First-principles data

NbMo3C2N2 (Pm, no. 6), under biaxial strain of -1.6% in the (010) plane; optB88-vdW; DOS within ~0.2 eV of EF 0.284 states/eV per atom
BaV3O6 (R3m, no. 160); DFT (r2SCAN); net magnetization 0.50 Bohr magnetons per atom
tantalum(V) nitride (Imm2, no. 44), under biaxial strain of -3% in the (001) plane; DFT (r2SCAN); unit cell dimension a 3.325 Å; b-axis length 10.31 Å; unit-cell parameter c 5.134 Å; mass density 11.56 g/cm³; average nearest-neighbor distance 2.003 Å; minimum first-shell coordination distance d_min of N 1.971 Å [observed: unstrained Ta3N5 (Ti3O5 type, C2/m): density = 10.04 g/cm³ (calculated from lattice constants, electron diffraction)]
Al4As3P (P-43m, no. 215); PBE+D3(BJ); formation energy from the elements -0.47 eV/atom
Cs2AgBiSb2 (P-4m2, no. 115); DFT (PBEsol); mass density 6.022 g/cm³; average nearest-neighbor distance 3.287 Å; unit cell dimension a 5.206 Å; unit-cell parameter c 8.404 Å; average Cs-site bond length (9 nearest neighbors) 3.892 Å
MoIrGe2 (P21, no. 4), under biaxial strain of -0.8% in the (001) plane; DFT (r2SCAN); calculated energy gap 0.00 eV
MnCoS (F-43m, no. 216); revTPSS; DOS within ~0.2 eV of EF 0.652 states/eV per atom; mean carrier speed at the Fermi energy 2.426 10⁵ m/s; spin polarisation near the Fermi level 99.50 %; maximum spin magnetic moment on a single atom 3.441 Bohr magnetons
In2BAs3 (P3m1, no. 156); DFT (PBE); elastic Debye temperature θD 249.1 K